Simulation summary

Formula  Symmetry  Case  Theory  Result
Cu$_4$ZnHgSn$_2$Se$_6$Te$_2$  Cm  uniaxial strain ∥ [010]: +3%  r2SCAN  distance from Sn to its farthest first-shell neighbor 2.796 angstrom; mean lateral strain ε$_{lat}$ -0.982 %
Sn4Ge4SeSTe6  Pm  -1% (001) biaxial strain  HSE06  distance from Sn to its farthest first-shell neighbor 3.420 angstrom; (001) out-of-plane strain 1.331 %